According to r2SCAN with spin–orbit coupling, electrons in the conduction band of BaTiV2O8 (P-3m1) has a Seebeck coefficient (1e+18 cm⁻³ doping, 600 K) of -698 μV K⁻¹, a Seebeck coefficient (1e+19 cm⁻³ doping, 600 K) of -500 μV K⁻¹, a Seebeck coefficient (1e+20 cm⁻³ doping, 600 K) of -305 μV K⁻¹ and a Seebeck coefficient (1e+21 cm⁻³ doping, 600 K) of -129 μV K⁻¹.
At the r2SCAN and r2SCAN+rVV10 level, Ba3SbBO3 (P6_3/mmc) shows a highest polar longitudinal optical phonon frequency of 1230 cm-1.
At the r2SCAN level, Mn2AlSi (I4/mmm) shows a square root of the per-axis mean-square displacement (MSD) of Mn at 0 K of 0.041 Å, a square root of the per-axis mean-square displacement (MSD) of Al at 0 K of 0.048 Å and a square root of the per-axis mean-square displacement (MSD) of Si at 0 K of 0.048 Å.
According to r2SCAN, ordered Mg0.25Zn0.75Se (I-42m) has a direction-averaged coefficient of linear thermal expansion (CLTE) at 300 K of 7.4 ppm/°C, an average linear thermal expansion coefficient between 300 and 1000 K of 7.9 ppm/°C, a fully quasi-harmonic thermal expansion coefficient at 300 K of 7.7 ppm/°C, a Grüneisen parameter γ at 300 K of 0.80, a thermal pressure coefficient at 300 K of 1.3 MPa/K and a zero-point lattice expansion ΔV/V of 0.43 % of volume.
At the r2SCAN with spin–orbit coupling level, BaLaCuSeS2 (Cmcm) shows an intrinsic a-axis conductivity per unit relaxation time (σa/τ) at T = 900 K of 0.00086 ×10¹⁸ per Ω m s, an intrinsic b-axis conductivity per unit relaxation time (σb/τ) at T = 900 K of 0.00033 ×10¹⁸ per Ω m s and an undoped conductivity σ along lattice vector c divided by scattering time τ at 900 K of 0.00035 ×10¹⁸ per Ω m s.
At the r2SCAN level, Na2CoSe2 (Ibam) (remark: without LO-TO splitting) shows a top zone-centre optical mode of 247 cm-1.
According to r2SCAN+rVV10 and r2SCAN, SnH5C2PO3 (Cc) (remark: signs depend on the cell's orientation) has a piezoelectric stress constant (e31) of -0.29 C m⁻², a piezoelectric stress constant (e32) of 0.00 C m⁻², a piezoelectric stress constant (e33) of -0.42 C m⁻² and a piezoelectric stress constant (e35) of 0.00 C m⁻².
According to r2SCAN with spin–orbit coupling, DyPdSb (P6_3mc) (remark: The undoped crystal's own electrons and holes change the coefficient by 10 μV/K or more up to 10²⁰ per cm³ at 300 K, up to 10²⁰ at 600 K and up to 10²⁰ at 900 K, and the second set's often at heavier doping and lower temperature too. Those values, of which some even have their sign reversed, hang on the overlap, and on giving electrons and holes the same relaxation time. In the DFT code and without spin-orbit coupling, HSE06 gives these bands no gap) has an intrinsic carrier concentration at 300 K of 1.1e+20 cm⁻³, an intrinsic carrier concentration at 600 K of 1.4e+20 cm⁻³ and an intrinsic carrier concentration at 900 K of 1.9e+20 cm⁻³.